Computed values

[r2SCAN+rVV10//rev-vdW-DF2] dissociation of cyclo[C(CH3)CH2CH2CH2CH2]* into cyclo[C(CH3)CH2CH2CH2CH]* and H* on the Si-terminated PtSi(011) surface (axes b < a < c) (remark: not checked against measurements): reaction energy at infinite separation of the adsorbed species = -0.49 eV
[r2SCAN+rVV10] bare TiN(100), reaction MoCl5 → MoCl5* (between the inhibitors) at a full inhibitor layer of methanethiol (bound by MeSH → CH3S* + ½ H2; 6.2 per nm²), 1.78 nm² cell (remark: not checked against measurements): ΔE_rxn (separated reactants → adsorbed products) = -2.63 eV